Task: estimate the rev-vdW-DF2 result for the band of the Si-O stretch of OH bonded to Si (mixed with the motion of the slab's own bonds; Si-O stretch of O bonded to Mo and Si; the lower in wavenumber of 2 such; 5 modes per cell) at the reacting site after the step O-H* + O-MoCl4* → (O)2MoCl3* + HCl (earlier: MoCl5 binds at O-H and loses Cl as HCl) on amorphous SiO₂ surface with 4.1 OH groups per nm² (1.5 nm² cell) (remark: one small patch, and a learned potential made the glass; another conformer than in r2SCAN+rVV10; the product may have lower forms).
Answer: mean length of the stretching bonds 1.629 Å